Calculated properties

According to r2SCAN ΔSCF on r2SCAN+rVV10 geometries, a C atom (bonded to H and 3 F) of intact adsorbed CHF3 on pristine monoclinic HfO₂(1̄11) (θ = 0.76 nm⁻²) (remark: not checked against measurements; less sure, as electrons probably drifted into a level that the hole pulls down) has a ΔEb(C 1s) relative to the C site with bonds to H and 3 F in an isolated CHF₃ molecule of -1.12 eV and a ΔBE_final(C 1s) vs. C bonded to H and 3 F in gas-phase CHF₃ of -1.64 eV.

According to HSE06 ΔSCF on r2SCAN+rVV10 geometries, a C atom (bonded to 3 H and C; one of 2 alike) of intact adsorbed iPrOH on pristine (0001) facet of α-phase Al₂O₃ (θ = 0.73 nm⁻²) (remark: not checked against measurements) has a carbon 1s binding-energy shift relative to gas-phase (CH3)2CHOH C bonded to 3 H and C, averaged over 2 such atoms of -0.22 eV.

At the PBEsol ΔSCF on r2SCAN+rVV10 geometries level, a C atom (in C7H9; bonded to 2 H and 2 C) of the adsorbed product of the step Ru(EtCp)2 → Ru(EtCp)* + EtCp* on bare Ru(0001) (coverage 0.99 per nm²) (remark: not checked against measurements; the product may have lower forms) shows a core-level C 1s binding-energy shift (relative to C bonded to 2 H and 2 C in gaseous Ru(EtCp)2, after adding the adsorbate-free surface's work function) of -0.20 eV.

At the r2SCAN ΔSCF on r2SCAN+rVV10 geometries level, a C atom (in C2H5Al; bonded to 3 H and C) of the adsorbed product of the step O-H* + O-AlEt2* → (O)2AlEt* + C2H6 (earlier: AlEt3 monomer binds at O-H and loses Et as C2H6) on hydroxylated hexagonal La₂O₃(0001) (10.0 OH/nm²) (θ = 0.83 nm⁻²) (remark: not checked against measurements; one of several forms of this termination; the surface is metastable, as it has a lower form; the product may have lower forms; a little less sure, as it converged slowly) shows a C 1s CLS (zero at C attached to 3 H and C in gas-phase AlEt3) of -1.73 eV and a screening-induced part of the C 1s core-level shift relative to the C bonded to 3 H and C in free Al(C2H5)3 molecules of -0.92 eV.

At the PBEsol ΔSCF on HSE06 geometries level, a C atom (bonded to 3 Si at 1.78 to 1.81 Å; 2.0 Å from the defect's centre; 5.4 Å into the 4H-SiC from the interface) at a Si vacancy (charge -2; spin moment 2 μB; 3.8 Å into the 4H-SiC from the interface) in a stack of SiO₂/4H-SiC(112̄0) stack (remark: atoms' shifts narrowly missed their lab check; one small model of the interface; the mean of any spin-split line) shows a C 1s BE shift (reference: mean peak position inside defect-free 4H-SiC) of -2.34 eV.

According to r2SCAN ΔSCF on r2SCAN+rVV10 geometries, a C atom (in CH3Zn; bonded to 3 H and Zn) of reacted ZnMe2 (split into CH3Zn (on Co) and CH3 (on Co)) on bare Co(0001) (coverage 1.19 per nm²) (remark: not checked against measurements; other products may be lower; the hole is probably overscreened in this small cell; a charge-transfer final state, so the main line may lie higher) has a ΔBE(C 1s) + Φ(adsorbate-free surface), relative to C coordinated to 3 H and one Zn in gaseous ZnMe2 of -1.47 eV and a final-state (screening) part of the C 1s shift (relative to C bonded to 3 H and Zn in gaseous ZnMe2, after adding the adsorbate-free surface's work function) of -2.11 eV.

At the PBEsol ΔSCF on r2SCAN+rVV10 geometries level, a C atom (in C3H8O2V; bonded to 3 H and C; one of 2 alike) of the adsorbed product of the step O-VO(OiPr)2* → O-VHO(OiPr)* + Me2C=O (earlier: VO(OiPr)3 binds at O-H and loses OiPr as iPrOH) on (101)-oriented α-cristobalite SiO₂ with a single-silanol surface concentration of 4.9 × 10¹⁴ cm⁻² (θ = 0.61 nm⁻²) (remark: not checked against measurements; the product may have lower forms) shows a core-level C 1s binding-energy shift (relative to C bonded to 3 H and C in gaseous VO(OiPr)3) of -0.08 eV.

According to HSE06 ΔSCF on r2SCAN+rVV10 geometries, a C atom (in C2H3O2; bonded to 3 H and C) of the adsorbed product of the step OH* + AcOH → OAc* + H2O on hydroxylated w-ZnO(0001) with a bridging OH coverage of 5.6 nm⁻² (θ = 0.92 nm⁻²) (remark: not checked against measurements; the slab has an unscreened polarization field; the product may have lower forms) has a C 1s CLS vs. the C site with 3 H and one C as bonded neighbors in gas-phase AcOH of -2.75 eV.

At the r2SCAN ΔSCF on r2SCAN+rVV10 geometries level, a C atom (bonded to 2 H and C, and to 3 W of the surface) of intact adsorbed C2H4 on bare (110)-oriented tungsten surface (θ = 0.88 nm⁻²) (remark: not checked against measurements) shows a C 1s binding energy shift with respect to C bound to 2 H and another C in gaseous C₂H₄ (adsorbate-free surface's work function added) of -1.37 eV, a C 1s core-level shift in the initial-state approximation (referenced to C bonded to 2 H and C in gas-phase C₂H₄, with the pre-adsorption work function added) of 2.27 eV and a core-hole relaxation part of the work-function-corrected ΔEB(C 1s) w.r.t. C attached to 2 H and C in gas-phase C₂H₄ (adsorbate-free surface's φ added) of -3.64 eV.

According to r2SCAN ΔSCF on r2SCAN+rVV10 geometries, a C atom (bonded to H and 2 C; one of 3 alike) of intact adsorbed pyridine on amorphous Si₃N₄ slab terminated by NH₂ (4.3 nm⁻²) and NH (4.3 nm⁻²) (θ = 0.86 nm⁻²) (remark: not checked against measurements; one small patch, and a learned potential made the glass; the surface is metastable, as it has a lower form; less sure, as electrons probably drifted into a level that the hole pulls down) has a ΔBE(C 1s) relative to C bonded to H and 2 C in gas-phase pyridine, 3-atom average of -1.10 eV and a final-state (screening) part of the C 1s shift (relative to C bonded to H and 2 C in gaseous pyridine, a mean over 3 such atoms) of -1.43 eV.

According to r2SCAN ΔSCF, Cᵢ–S_C in diamond (carbon) (charge +2, atom: C with 3 C at 1.52 to 1.54 Å and 1 S at 1.71 Å, 1.7 Å from the defect) (remark: such values missed their lab check; one k-point can split like atoms by about 0.3 eV) has an EB(C 1s) − EB(C 1s, perfect crystal) of 2.21 eV, an initial-state contribution to the C 1s core-level shift relative to the perfect crystal of 2.44 eV and a final-state term of the C 1s CLS (referenced to the defect-free bulk) of -0.23 eV.

According to RPBE ΔSCF on r2SCAN+rVV10 geometries, a C atom (bonded to 3 H and C; one of 2 alike) of intact adsorbed iPrOH on bare (111)-oriented platinum surface (θ = 0.94 nm⁻²) (remark: not checked against measurements) has a core-level C 1s binding-energy shift (relative to C bonded to 3 H and C in gaseous iPrOH, a mean over 2 such atoms, after adding the adsorbate-free surface's work function) of -0.93 eV.

According to RPBE ΔSCF on r2SCAN+rVV10 geometries, a C atom (in C10H10Co2O4; bonded to O and Co, and to Ir of the surface) of reacted dicobalt hexacarbonyl tert-butylacetylene (split into C10H10Co2O4 (on Ir), CO (on Ir and O) and CO2 (with O from the slab, with no bond to the surface)) on Ir(111)-(2×2)-O (θ = 1/4, fcc sites) (θ = 0.98 nm⁻²) (remark: not checked against measurements; other products may be lower) has a core-level C 1s binding-energy shift (relative to C bonded to O and Co in gaseous CCTBA, a mean over 6 such atoms, after adding the adsorbate-free surface's work function) of -1.89 eV.

At the RPBE ΔSCF on r2SCAN+rVV10 geometries level, a C atom (in C2H5Al; bonded to 3 H and Al) of reacted AlMe2Cl (split into C2H5Al (on Ta), H (on Ta) and Cl (on Ta)) on bare (110)-oriented tantalum surface (θ = 0.81 nm⁻²) (remark: not checked against measurements; other products may be lower; a charge-transfer final state, so the main line may lie higher) shows a ΔBE(C 1s) vs. C bonded to 3 H and Al in AlMe2Cl(g) (adsorbate-free surface work function added) of -1.60 eV.

According to PBEsol ΔSCF on r2SCAN+rVV10 geometries, a C atom (bonded to O and 2 C, and to O of the surface) of intact adsorbed hexafluoroacetylacetone (enol) on clean (111)-oriented Cu₂O surface (θ = 0.81 nm⁻²) (remark: not checked against measurements; another termination may be more stable; the surface is metastable, as it has a lower form; includes a rearrangement of the slab; at best metastable, as a reacted form is lower; less sure, as electrons probably drifted into a level that the hole pulls down) has a C 1s core-level shift vs. gas-phase hexafluoroacetylacetone (reference C bonded to O and 2 C, 1.23, 1.43 and 1.54 Å from its non-H neighbours) of -1.05 eV.

According to CCSD(T) with a fixed core hole on r2SCAN+rVV10 geometries, a C atom (bonded to 3 H and C; one of 3 alike) of gaseous isobutane (isolated-molecule calculation) has a C 1s chemical shift referenced to the carbon atom bonded to 4 H in the free CH₄ molecule of -0.42 eV.